DFT results

TM run on hexagonal Zr4Al5B3 (P-6m2) (remark: doubtful: the cell and its end members may not have kept one structure) finished: energy relative to the composition-weighted average of ZrB2 and ZrAl2 in their P6/mmm forms = 289.4 meV/atom